Simulation summary

According to PBEsol, a neutral Ge interstitial in La2Pd3Ge5 (C2/c) (40-atom cell) has a mean density of states in a window of roughly ±0.4 eV centred on E_F of 0.352 states/eV per atom.